DFT results

H–Si(100)(2×1) with one Si–H bond per dimer atom, band of the antisymmetric Mo-Cl stretch of Cl bonded to Mo (the higher in wavenumber of 2 such; one mode per cell) at the reacting site after the step Si-H* + MoCl5 → Si-MoCl4* + HCl, cell area 1.2 nm² by PBEsol (remark: not checked against measurements; the product may have lower forms) -> infrared intensity (per cell, field normal to the surface) 3.0 km/mol